First-principles data

* S(O)2(OH)(OOH) + Si(OH)2(SiH3)2 → H2SO4 + Si(OH)2(SiH3)(OSiH3) (in water), undissociated molecules at 1 mol/L in pure water, no explicit solvent: r2SCAN-D4/SMD//B3LYP-D4 (remark: checked against only a few measurements) ΔrG(25 °C) -549.5 kJ/mol
* the aqueous reaction H2O2 + Al(OH)2(OAl(OH)2(H2O))(H2O) → Al(OH)2(OOH)(H2O) + Al(OH)3(H2O), undissociated molecules at 1 mol/L in pure water, no explicit solvent: PBE0-D3(BJ)/SMD//B3LYP-D4 (remark: checked against only a few measurements) ΔrG(25 °C) 59.3 kJ/mol
* HF + Sn(OH)3(OSn(OH)3) → SnF(OH)3 + Sn(OH)4 (in water), undissociated molecules at 1 mol/L in pure water, no explicit solvent: ωB97M-V/C-PCM//B3LYP-D4 (remark: checked against only a few measurements) ΔrG(25 °C) -29.8 kJ/mol
* H2O2 + GeHF2(GeH3) → H2O + GeF2(OH)(GeH3) (in water), undissociated molecules at 1 mol/L in pure water, no explicit solvent: LC-ωPBE-D3(BJ)/SMD//B3LYP-D4 (remark: checked against only a few measurements) ΔrG(25 °C) -386.0 kJ/mol
* aqueous reaction HF + H6O9Si3 (SMILES O[Si]1(O)O[Si](O)(O)O[Si](O)(O)O1) → Si(OH)3(OSi(OH)2(OSiF(OH)2)), undissociated molecules at 1 mol/L in pure water, no explicit solvent: r2SCAN-D4/SMD//B3LYP-D4 (remark: checked against only a few measurements; the continuum hydrates HF too weakly) ΔrG(25 °C) -23.5 kJ/mol
* H2O + Si(OH)(AsH2)(SiH3)2 → Si(OH)2(AsH2)(SiH3) + SiH4 (in water), undissociated molecules at 1 mol/L in pure water, no explicit solvent: ωB97M-V/SMD//B3LYP-D4 (remark: checked against only a few measurements) ΔrG(25 °C) -105.9 kJ/mol, electronic reaction energy ΔE -90.4 kJ/mol
* the aqueous reaction HCl + SiH(OSiH3)3 → H2 + SiCl(OSiH3)3, undissociated molecules at 1 mol/L in pure water, no explicit solvent: ωB97M-V/C-PCM//B3LYP-D4 (remark: checked against only a few measurements) ΔrG(25 °C) -78.4 kJ/mol
* solution-phase reaction H3PO4 + Si(OH)2(NHSiH3)2 → SiH3(NH2) + Si(OH)2(NHSiH3)(OP(O)(OH)2) with water as the solvent, undissociated molecules at 1 mol/L in pure water, no explicit solvent: DLPNO-CCSD(T)/CBS//B3LYP-D4 plus ωB97M-V/SMD solvation (remark: checked against only a few measurements) ΔrG(25 °C) -31.8 kJ/mol
* reaction HF + Ga(OH)2(OGaF(OH)(H2O))(H2O) → GaF2(OH)(H2O) + Ga(OH)3(H2O) in water, undissociated molecules at 1 mol/L in pure water, no explicit solvent: LC-ωPBE-D3(BJ)/SMD//B3LYP-D4 (remark: checked against only a few measurements; the continuum hydrates HF too weakly) ΔrG(25 °C) 2.4 kJ/mol
* Ti(OH)3(OHf(OH)3) → P(O)(OH)2(OHf(OH)3) step in water (consuming H3PO4 and releasing Ti(OH)4), undissociated molecules at 1 mol/L in pure water, no explicit solvent: PBE0-D3(BJ)/SMD//B3LYP-D4 (remark: checked against only a few measurements) ΔrG(25 °C) -11.1 kJ/mol
* formation of [Ga(OH)3(OOH)]⁻ and NH3 from [Ga(OH)3(NH2)]⁻ and H2O2 in aqueous solution, undissociated molecules at 1 mol/L in pure water, no explicit solvent: PBE0-D3(BJ)/SMD//B3LYP-D4 (remark: checked against only a few measurements) ΔrG(25 °C) -44.6 kJ/mol
* aqueous reaction HF + C6H15FSi4 (SMILES F[Si]12C[SiH]3C[SiH](C[SiH](C3)C1)C2) → C6H16F2Si4 (SMILES C[SiH]1C[SiH]2C[SiH](C1)C[Si](F)(F)C2), undissociated molecules at 1 mol/L in pure water, no explicit solvent: DLPNO-CCSD(T)/CBS//B3LYP-D4 plus ωB97M-V/SMD solvation (remark: checked against only a few measurements; the continuum hydrates HF too weakly) ΔrG(25 °C) -95.2 kJ/mol
* H2O + GeHF(SiH3)2 → GeHF(OH)(SiH3) + SiH4 (in water), undissociated molecules at 1 mol/L in pure water, no explicit solvent: PBE0-D3(BJ)/SMD//B3LYP-D4 (remark: checked against only a few measurements) ΔrG(25 °C) -19.5 kJ/mol
* H3PO4 + GeH2(GeH3)2 → P(O)(OH)2(OGeH(GeH3)2) + H2 in water, undissociated molecules at 1 mol/L in pure water, no explicit solvent: r2SCAN-D4/SMD//B3LYP-D4 (remark: checked against only a few measurements) ΔrG(25 °C) -7.6 kJ/mol
* Cl2 + SiH2(SiH3)2 → SiH3Cl + SiH2Cl(SiH3) (in water), undissociated molecules at 1 mol/L in pure water, no explicit solvent: PBE0-D3(BJ)/SMD//B3LYP-D4 (remark: checked against only a few measurements) ΔrG(25 °C) -337.9 kJ/mol
* the aqueous reaction H3PO4 + SiCl(OSiH3)3 → SiCl(OSiH3)2(OP(O)(OH)2) + SiH3(OH), undissociated molecules at 1 mol/L in pure water, no explicit solvent: ωB97M-V/SMD//B3LYP-D4 (remark: checked against only a few measurements) ΔrG(25 °C) 20.8 kJ/mol, electronic reaction energy ΔE 7.4 kJ/mol
* H2O + Si(OH)3(OP(O)(OH)2) → H3PO4 + Si(OH)4 (in water), undissociated molecules at 1 mol/L in pure water, no explicit solvent: PBE0-D3(BJ)/SMD//B3LYP-D4 (remark: checked against only a few measurements) ΔrG(25 °C) -7.0 kJ/mol
* the aqueous reaction H2O + Ge(OH)3(NH2) → NH3 + Ge(OH)4, undissociated molecules at 1 mol/L in pure water, no explicit solvent: ωB97M-V/C-PCM//B3LYP-D4 (remark: checked against only a few measurements) ΔrG(25 °C) -26.4 kJ/mol
* reaction H2O + Sn(OH)3(OSn(OH)3) → 2 Sn(OH)4 in aqueous solution, undissociated molecules at 1 mol/L in pure water, no explicit solvent: r2SCAN-D4/SMD//B3LYP-D4 (remark: checked against only a few measurements) ΔrG(25 °C) -11.2 kJ/mol
* reaction Si(NH2)3(N(CH3)(SiH3)) + HF → SiH3(NHCH3) + SiF(NH2)3 in aqueous solution, undissociated molecules at 1 mol/L in pure water, no explicit solvent: r2SCAN-D4/SMD//B3LYP-D4 (remark: checked against only a few measurements; the continuum hydrates HF too weakly) ΔrG(25 °C) -99.5 kJ/mol
* the aqueous reaction Si(OH)(NH2)2(NHSiH3) + H3PO4 → SiH3(NH2) + Si(OH)(NH2)2(OP(O)(OH)2), undissociated molecules at 1 mol/L in pure water, no explicit solvent: PBE0-D3(BJ)/SMD//B3LYP-D4 (remark: checked against only a few measurements) ΔrG(25 °C) -65.2 kJ/mol
* the aqueous reaction CH3C(O)OOH + GeHF(GeH3)2 → CH3COOH + GeHF(GeH3)(OGeH3), undissociated molecules at 1 mol/L in pure water, no explicit solvent: LC-ωPBE-D3(BJ)/SMD//B3LYP-D4 (remark: checked against only a few measurements) ΔrG(25 °C) -370.5 kJ/mol
* the aqueous reaction HF + [In(OH)3(NH2)]⁻ → NH3 + [InF(OH)3]⁻, undissociated molecules at 1 mol/L in pure water, no explicit solvent: PBE0-D3(BJ)/SMD//B3LYP-D4 (remark: checked against only a few measurements; the continuum hydrates HF too weakly; continuum solvation is poor at so high a charge) ΔrG(25 °C) -94.2 kJ/mol
* the aqueous reaction H3PO4 + GeH2(OH)(GeH3) → H2O + P(O)(OH)2(OGeH2GeH3), undissociated molecules at 1 mol/L in pure water, no explicit solvent: ωB97M-V/SMD//B3LYP-D4 (remark: checked against only a few measurements) ΔrG(25 °C) -15.7 kJ/mol, electronic reaction energy ΔE -34.5 kJ/mol
* H2O2 + Ge(OH)3(OGeF(OH)2) → GeF(OH)2(OOH) + Ge(OH)4 (in water), undissociated molecules at 1 mol/L in pure water, no explicit solvent: ωB97M-V/SMD//B3LYP-D4 (remark: checked against only a few measurements) ΔrG(25 °C) 18.6 kJ/mol, electronic reaction energy ΔE 26.9 kJ/mol
* HF + SiH(OSiH3)3 → SiHF(OSiH3)2 + SiH3(OH) (in water), undissociated molecules at 1 mol/L in pure water, no explicit solvent: PBE0-D3(BJ)/SMD//B3LYP-D4 (remark: checked against only a few measurements; the continuum hydrates HF too weakly) ΔrG(25 °C) -24.4 kJ/mol
* HF + P(O)(OH)2(OB(OH)2) → H3PO4 + BF(OH)2 (in water), undissociated molecules at 1 mol/L in pure water, no explicit solvent: DLPNO-CCSD(T)/CBS//B3LYP-D4 plus ωB97M-V/SMD solvation (remark: ωB97M-V favors borates' fluorination far too much, to judge by measurements; the continuum hydrates HF too weakly) ΔrG(25 °C) -30.0 kJ/mol
* the aqueous reaction H2O2 + GeHF2(GeH3) → H2O + GeHF2(OGeH3), undissociated molecules at 1 mol/L in pure water, no explicit solvent: DLPNO-CCSD(T)/CBS//B3LYP-D4 plus ωB97M-V/SMD solvation (remark: checked against only a few measurements) ΔrG(25 °C) -376.0 kJ/mol
* H2O2 + SiH(OSiH3)3 → Si(OOH)(OSiH3)3 + H2 (in water), undissociated molecules at 1 mol/L in pure water, no explicit solvent: PBE0-D3(BJ)/SMD//B3LYP-D4 (remark: checked against only a few measurements) ΔrG(25 °C) -51.0 kJ/mol
* the aqueous reaction H2O + Y(OH)2(OHf(OH)3)(H2O) → Hf(OH)4 + Y(OH)3(H2O), undissociated molecules at 1 mol/L in pure water, no explicit solvent: r2SCAN-D4/SMD//B3LYP-D4 (remark: checked against only a few measurements) ΔrG(25 °C) 15.1 kJ/mol
* aqueous reaction H15FSi10 (SMILES F[SiH]1[SiH]2[SiH2][SiH]3[SiH2][SiH]([SiH2]2)[SiH2][SiH]1[SiH2]3) + H2O2 → H15FOSi10 (SMILES F[SiH]1O[SiH]2[SiH2][SiH]3[SiH2][SiH]([SiH2]2)[SiH2][SiH]1[SiH2]3) + H2O, undissociated molecules at 1 mol/L in pure water, no explicit solvent: ωB97M-V/SMD//B3LYP-D4 (remark: checked against only a few measurements) ΔrG(25 °C) -500.2 kJ/mol, electronic reaction energy ΔE -515.2 kJ/mol
* the aqueous reaction H2O + GeH2F(GeH3) → GeH4 + GeH2F(OH), undissociated molecules at 1 mol/L in pure water, no explicit solvent: ωB97M-V/C-PCM//B3LYP-D4 (remark: checked against only a few measurements) ΔrG(25 °C) -18.1 kJ/mol